DFT-r2SCAN predicts that Co4IrSc (F-43m, no. 216) has an E_form of -0.27 eV atom⁻¹.